Calculated properties

bare Ru(0001), ordered monolayer of the phosphonic acid C6H6F9O3P (R-PO(OH)2 → RPO3H* + ½ H2, R = 1H,1H,2H,2H-perfluorohexyl), 2.65 molecules per nm², 1 per cell by r2SCAN+rVV10 on rev-vdW-DF2 geometries (remark: not checked against measurements) → average reaction energy per adsorbate (uncoated surface and gas as reference, negative = favourable) -2.59 eV, φ (uncoated substrate) 5.18 eV
bare (111)-oriented gold surface, ordered monolayer of the sulfonic acid C18H38O3S (R-SO3H → RSO3* + ½ H2, R = octadecyl), grafting density 4.58 molecules/nm², 1 per simulation cell by r2SCAN+rVV10 on rev-vdW-DF2 geometries (remark: not checked against measurements; without the herringbone reconstruction) → average reaction energy per adsorbate (uncoated surface and gas as reference, negative = favourable) -1.81 eV, φ (uncoated substrate) 5.25 eV
(001) face of bare monoclinic ZrO2, ordered monolayer of the sulfonic acid C18H38O3S (R-SO3H → RSO3* + H*, R = octadecyl, H* on a surface anion), grafting density 2.48 molecules/nm², 2 per simulation cell by rev-vdW-DF2 (remark: not checked against measurements; the surface may rebuild to a lower form; includes a rearrangement of the surface) → average reaction energy per adsorbate (uncoated surface and gas as reference, negative = favourable) -4.12 eV, monolayer formation energy per unit area from the uncoated surface and the gas (negative if favourable) -10.2 eV/nm²
bare β-Ga2O3(010), ordered monolayer of the thiol C12H26S (R-SH → RS* + H*, R = dodecyl, H* on a surface anion), 2.91 molecules per nm², 2 per cell by optB88-vdW on rev-vdW-DF2 geometries (remark: not checked against measurements; the uncoated surface has a lower, rebuilt form) → average reaction energy per adsorbate (uncoated surface and gas as reference, negative = favourable) -3.62 eV